Calculated properties

orthorhombic Nb4Co3Rh [Fmm2] | r2SCAN meta-GGA | density: 9.364 g/cm³ | mean distance to the nearest neighbour: 2.629 Å | lattice constant a: 5.489 Å | lattice constant b: 8.874 Å | lattice constant c: 9.485 Å | mean distance from Rh to its 12 nearest neighbours: 2.733 Å
trigonal Ni9PbGe2 [P-3m1] | PET-OMat-S (machine-learned potential) | shear modulus (Hill average): 70.61 GPa | Young's modulus (Hill average): 186.2 GPa | highest zone-centre vibration of the computed cell: 283.1 cm⁻¹ | energy of mixing from Ni3Ge and Ni3Pb in the Pm-3m structure: 31.34 meV/atom | Poisson's ratio (Hill average): 0.319 | longitudinal speed of sound in a polycrystal: 5.149 km/s